Computed values

| formula | system | functional | remark | energy relative to the monoclinic phase [meV per formula unit] |
|---|---|---|---|---|
| Pr:ZrO$_{2}$ in the antipolar Pbca phase, 18.8 cation% Pr, with compensating V_O on 4.69% of O sites | stress-free, one quasi-random Zr26Pr6O61 cell | r²SCAN+rVV10 | not checked against measurements | -17.0 |